Calculated properties

r2SCAN predicts that orthorhombic V2Ir2Ge7Si2(101) (Imm2) (remark: may be polar) has a surface formation energy of 1.4 J/m2.
r2SCAN+rVV10 gives Cs2CdSnSe4 (C2/c) a modulus of rigidity of 8 GPa and a Young's modulus (Y) of 22 GPa.
HSE06, with r2SCAN's spin-orbit correction predicts that wurtzite BAs (wavelength: 355, thickness: 2000, diameter: 50, bias: 3, gap: HSE06, bands: semilocal) has a calculated photodiode Eg of 1.66 eV.
r2SCAN predicts that monoclinic Co4Ni8Ga (C2/m) has a ΔHf of -0.1 eV atom⁻¹.
r2SCAN predicts that hexagonal Mg3BiN (P63/mmc) has a density ρ of 5.66 g cm⁻³, a decomposition energy ΔEd (compound minus competing phases) of -16 meV per atom and an E_coh per atom of 3.08 eV atom⁻¹.
HSE06 gives Be4AlSbTe4 (R3m) a calculated Eg of 1.6 eV.
HSE06 gives rhombohedral Bi2O3 (R-3c) a calculated Eg of 3.4 eV. As measured, Bi2O3 (tetragonal) has a band gap of 2.78 eV.
r2SCAN predicts that the (31-1) face of triclinic Cs4Al2O4(O2) (P-1) has a surface formation energy of 0.5 J/m2.
r2SCAN+rVV10 gives tetragonal Ag2MgSiS4(121) (I-4) a surface formation energy of 0.7 J/m2.
r2SCAN predicts that tetragonal DyNiCuSi2 (P4/nmm) has a volume of 15 Å3/atom.
DD-RSH-CAM with spin-orbit coupling predicts that trigonal TlNbO2F2 (P31m) has an offset of the lowest direct gap above the band gap calculated with DD-RSH-CAM of 0.39 eV.
r2SCAN+D4 predicts that tetragonal CuGaCl4 (P-42c) has a bulk modulus of 17 GPa.
TASK predicts that monoclinic Se8S (C2) has a calculated Eg^dir − Eg (TASK) of 0.17 eV.
r2SCAN predicts that ZnAu2SiTe4 (I-4) has a volume of 29 Å3/atom.
r2SCAN gives Te2SO7 (Pmn21) a ΔHf of -1.2 eV atom⁻¹.
r2SCAN predicts that rhombohedral Sc2(CN2)3 (R-3c) (remark: without LO-TO splitting) has an ω_max(Γ) of 2279 cm^-1.
r2SCAN predicts that the (01-18) surface of ZnGa2ON2 (P3m1) (remark: may be polar) has a surface formation energy of 1.8 J/m2.
r2SCAN predicts that tetragonal LiBe2BO4 (I-4) has a magnetization M of 0.0 μB per atom.
r2SCAN+rVV10 gives trigonal HgTe2 (P3221) a density ρ of 7.84 g cm⁻³, a decomposition energy ΔEd (compound minus competing phases) of 33 meV per atom and an E_coh per atom of 1.99 eV atom⁻¹.
HSE06 with spin-orbit coupling where it matters, over all directions predicts that tetragonal GeSi11C12 (P-4m2) (carriers: electrons) has an electron effective mass of 0.33 m_0.
r2SCAN+rVV10 predicts that orthorhombic Rb2PdP2 (Cmcm) has a bulk modulus of 26 GPa.
HSE06 gives monoclinic LiGaO2 (Cm) a ΔHf of -2.1 eV atom⁻¹.
r2SCAN predicts that Ag6NiGe2O6 (P-31m) has a ΔHf of -1.0 eV atom⁻¹.
r2SCAN predicts that tetragonal Hf4Ni4Ga2SbAs (I-42m) has a calculated Eg of 0.3 eV.
HSE06+D3 predicts that rhombohedral Cu2MgTe2 (R-3m) has a ΔHf of -0.5 eV atom⁻¹.
linear response in r2SCAN gives MgAl3 (P4/mmm) (spin-orbit: if heavy) an electron-phonon interaction constant λ of 0.42.
r2SCAN gives Hf2AlN MAX phase (P63/mmc) a modulus of rigidity of 121 GPa and a Young's modulus (Y) of 291 GPa.
HSE06 predicts that tetragonal ZnBe4Te5 (I-4) has a calculated minimum direct band gap of 3.28 eV, a calculated E_gap with SO coupling of 2.45 eV, a density ρ of 5.22 g cm⁻³ and a decomposition energy ΔEd (compound minus competing phases) of 10 meV per atom.
r2SCAN+rVV10 predicts that monoclinic Cs2Ag2Cu2TaVTe8 (P21) (temperature: 300) has a κL,c(300 K) from DFT (r2SCAN) + phonon BTE of 0.28 W/m-K.
r2SCAN+rVV10 predicts that orthorhombic YScTe6 (Amm2) has a bulk modulus of 47 GPa.
r2SCAN+rVV10 predicts that NaSc3S4 (R-3m) has a bulk modulus of 77 GPa.
PBEsol gives ScMoC2 (P63/mmc) a volume of 11 Å3/atom.